orthorhombic nickel monosilicide in #62, As(Si), MnP-type, supercell with 96 lattice sites
functional: r2SCAN meta-GGA
largest principal component of the elastic dipole tensor P: 4.7 eV